First-principles data

The recoil ejection of Br from the surface of reconstruction of clean monoclinic HfO2(001) in which 2 Br were then put in place of O at 2.8 per nm² (Br knocked outward at 0° to the surface normal, no atom higher, 1 Br-Hf bond to the substrate, 1.06 nm² supercell at 0 K) was studied in r2SCAN (remark: not checked against measurements), where its frozen-atom removal energy (to take neutral Br far away with every atom frozen) equals 5.02 eV.